crystal, system, theory, result
reactant complex of the gas-phase oxidative addition Ir(Me-amd)(CO)2 + HCl → IrH(Me-amd)Cl(CO)2, "singlet; Me-amd: N,N'-dimethylacetamidinate", ωB97X-D3(BJ), Cl-H distance (bond that the reaction breaks) 1.33 Å; Cl-H Mayer bond order (bond that the reaction breaks) 0.79; Ir-Cl distance (bond that the reaction forms) 3.45 Å; Ir-Cl Mayer bond order (bond that the reaction forms) 0.09; Ir-H distance (bond that the reaction forms) 2.15 Å; Ir-H Mayer bond order (bond that the reaction forms) 0.21
transition state of the gas-phase oxidative addition WCp2 + HCl → WHCp2Cl, via the spin-triplet route, ωB97X-D3(BJ), Cl-H distance (breaking bond) 1.69 Å; Cl-H Mayer bond order (breaking bond) 0.34; W-Cl distance (forming bond) 3.31 Å; W-Cl Mayer bond order (forming bond) 0.28; W-H distance (forming bond) 1.82 Å; W-H Mayer bond order (forming bond) 0.53
the reactant complex of the gas-phase oxidative addition Ir(acac)(cod) + HCl → IrH(acac)(cod)Cl, "singlet; acac: acetylacetonate, cod: 1,5-cyclooctadiene", ωB97X-D3(BJ), Cl-H distance (bond that the reaction breaks) 1.33 Å; Cl-H Mayer bond order (bond that the reaction breaks) 0.77; Ir-Cl distance (bond that the reaction forms) 3.44 Å; Ir-Cl Mayer bond order (bond that the reaction forms) 0.13; Ir-H distance (bond that the reaction forms) 2.13 Å; Ir-H Mayer bond order (bond that the reaction forms) 0.16
the reactant complex of the gas-phase oxidative addition Ru(dmbd)(CO)2 + HCl → RuH(dmbd)Cl(CO)2, "singlet; dmbd: 2,3-dimethylbutadiene", ωB97X-D3(BJ), Cl-H distance (bond that the reaction breaks) 1.28 Å; Cl-H Mayer bond order (bond that the reaction breaks) 0.95; Ru-Cl distance (bond that the reaction forms) 2.56 Å; Ru-Cl Mayer bond order (bond that the reaction forms) 0.34; Ru-H distance (bond that the reaction forms) 3.08 Å; Ru-H Mayer bond order (bond that the reaction forms) 0.00
gas-phase abstraction reaction of Cl atoms with SiH₃N(CH₃)₂ to give SiH₃N(CH₂)(CH₃) and HCl, -, ωB97X-D3(BJ), Cl-H distance (new bond in the second product) 1.28 Å; Cl-H Mayer bond order (new bond in the second product) 0.99; Hirshfeld charge on the Cl in the second product -0.13 e
the transition state of the gas-phase oxidative addition Ru(CO)4 + HCl → RuHCl(CO)4, singlet path, ωB97X-D3(BJ), Cl-H distance (breaking bond) 1.45 Å; Cl-H Mayer bond order (breaking bond) 0.59; Ru-Cl distance (forming bond) 2.59 Å; Ru-Cl Mayer bond order (forming bond) 0.47; Ru-H distance (forming bond) 1.83 Å; Ru-H Mayer bond order (forming bond) 0.35
the gas-phase oxidative addition Ru(CO)4 + HCl → RuHCl(CO)4, -, ωB97X-D3(BJ), "Cl-H distance (broken bond, in the product) 2.83 Å; Cl-H Mayer bond order (broken bond, in the product) 0.00; Ru-Cl distance (new bond in the product) 2.40 Å; Ru-Cl Mayer bond order (new bond in the product) 0.81; Ru-H distance (new bond in the product) 1.61 Å; Ru-H Mayer bond order (new bond in the product) 0.84"
the reactant complex of the gas-phase oxidative addition IrCl(CO)2 + HCl → IrHCl2(CO)2, singlet, ωB97X-D3(BJ), Cl-H distance (bond that the reaction breaks) 1.33 Å; Cl-H Mayer bond order (bond that the reaction breaks) 0.83; Ir-Cl distance (bond that the reaction forms) 2.44 Å; Ir-Cl Mayer bond order (bond that the reaction forms) 0.42; Ir-H distance (bond that the reaction forms) 2.58 Å; Ir-H Mayer bond order (bond that the reaction forms) 0.00